Zr diffusion in bulk hcp Ru by RPBE (remark: the same calculation in r2SCAN missed its lab check) => total activation energy for diffusion 4.43 eV
Cl diffusion along the Σ5 (310)[001] symmetric tilt grain boundary in fcc Ag by RPBE (remark: the same calculation in r2SCAN missed its lab check) => activation enthalpy of diffusion in the [001] direction, including any defect formation enthalpy 0.61 eV, activation enthalpy of diffusion in the [1-30] direction, including any defect formation enthalpy 0.80 eV, activation energy in the easiest direction minus the bulk value -0.31 eV, minimum Q_gb plus segregation energy, relative to lattice diffusion -0.93 eV